Mn4AlZn3 (I4/mmm, tetragonal); MACE-MPA-0 (machine-learned potential); shear modulus (Hill average) 63.81 GPa; Young's modulus (Hill average) 161.2 GPa; highest zone-centre vibration of the computed cell 291.5 cm⁻¹; energy of mixing from MnAl and MnZn in the P4/mmm structure 3.478 meV/atom; Poisson's ratio (Hill average) 0.263; longitudinal speed of sound in a polycrystal 5.390 km/s
NiAlP (F-43m, cubic); MACE-MPA-0 (machine-learned potential); shear modulus (Hill average) 26.00 GPa; Young's modulus (Hill average) 73.25 GPa; elastic constant C11 150.6 GPa; elastic constant C12 125.5 GPa; elastic constant C44 42.08 GPa; Poisson's ratio (Hill average) 0.409